amorphous In-Ga-Zn oxide (In:Ga:Zn = 1:3:2), In atom (bonded to 5 O; 2.65 Å from the defect) at an O vacancy (charge +2; the missing O was bonded to 1 In and 2 Ga; nearest metals Ga at 2.2 Å, In at 2.6 Å, Ga at 3.0 Å, Zn at 3.4 Å and In at 3.5 Å) by LAK on r2SCAN geometries (remark: such values missed their lab check, which had only other elements; a learned potential made the glass; includes a lasting rearrangement of the glass) → C_Q (e²qQ/h) of ¹¹⁵In 430 MHz
Ir(111)-(2×2) with 0.25 ML of O in fcc sites, surface Ir atom (bonded to H and 9 Ir; 1.2 Å below the adsorbate-free surface's top heavy atom; one of 2 alike) beside intact adsorbed SiMe2(NMe2)2, at a coverage of 0.98/nm² by r2SCAN ΔSCF on r2SCAN+rVV10 geometries (remark: its lab check passed, but had no case like this) → Fermi-referenced Ir 4f7/2 XPS binding energy calibrated to a single measured peak 60.27 eV, ΔE_B(Ir 4f7/2) relative to the substrate line -0.54 eV, Ir 4f7/2 core-level shift excluding final-state screening, relative to the same line of the substrate -0.57 eV, ΔBE_final(Ir 4f7/2) vs. substrate peak 0.03 eV
Mo(110) with half a monolayer of O adsorbed at three-fold hollows in a (2×1) pattern, surface Mo atom (bonded to O and 10 Mo, and to I of the adsorbate; 1.1 Å below the adsorbate-free surface's top heavy atom) beside intact adsorbed EtI, at a coverage of 0.89/nm² by RPBE ΔSCF on r2SCAN+rVV10 geometries (remark: its lab check passed, but had no case like this) → Fermi-referenced Mo 3d5/2 XPS binding energy calibrated to a single measured peak 228.05 eV, ΔE_B(Mo 3d5/2) relative to the substrate line 0.15 eV
non-crystalline In–Ga–Zn oxide with [In]:[Ga]:[Zn] = 1:1:2, O atom (bonded to 2 In and 1 Zn; 3.58 Å from the defect) at an O vacancy holding one H (charge +1; as H on metal; the missing O was bonded to 1 Ga and 2 Zn; nearest metals Zn at 1.7 Å, Zn at 1.8 Å, Ga at 2.6 Å, Zn at 3.1 Å and Ga at 3.2 Å) by HSE06 on r2SCAN geometries (remark: such values missed their lab check; a learned potential made the glass) → nuclear quadrupole coupling constant C_Q of ¹⁷O 5.49 MHz